Computed values

Be2HgZnSe4 in Cm, shear strain of +3.6% between the [100] and [010] directions
functional: DFT-PBEsol
computed lowest direct bandgap: 1.060 eV